| Compound | Symmetry | Method | Density of states within about 0.4 eV of the Fermi level [states/eV per atom] |
|---|---|---|---|
| IrRhNi₄Al₆ | I4mm, No. 107 | optB88-vdW | 0.453 |
| Pt₂Si₃ | P-4c2, No. 116 | HSE | 0.254 |